Computed values

Formula	System	Functional	Remark	Log10 of the equilibrium fractional coverage by the intact molecule, ignoring reactions (250 °C)
amorphous SiO2 surface bearing 4.1 OH groups per nm²	1-hexene adsorbed, 1.45 nm² cell, gas at 10 Pa	transition-state theory on optB88-vdW//r²SCAN+rVV10	not checked against measurements; one patch of a glass that a learned potential made; the slab has a lower form	-4.6